Simulation summary

| compound | case | functional | remark | electron-impact ionization rate constant (Maxwellian EEDF, T_e = 2 eV) [m³/s] | electron-impact ionization rate constant (Maxwellian EEDF, T_e = 3 eV) [m³/s] | electron-impact ionization rate constant (Maxwellian EEDF, T_e = 5 eV) [m³/s] | electron-impact ionization rate constant (Maxwellian EEDF, T_e = 10 eV) [m³/s] |
|---|---|---|---|---|---|---|---|
| gaseous Nb(OH)4 | name: tetrahydroxoniobium | binary-encounter-Bethe (BEB) theory on Hartree-Fock orbitals with an ωB97M-V threshold | not checked against measurements; Hartree-Fock's electronic state may differ from DFT's | 3.5e-16 | 2.1e-15 | 1.2e-14 | 6.6e-14 |
| gaseous W(CO)4(PH3) | name: tetracarbonyl(phosphine)tungsten | binary-encounter-Bethe (BEB) theory on Hartree-Fock orbitals with an ωB97M-V threshold | not checked against measurements; Hartree-Fock's electronic state may differ from DFT's | 1.4e-15 | 7.4e-15 | 3.4e-14 | 1.5e-13 |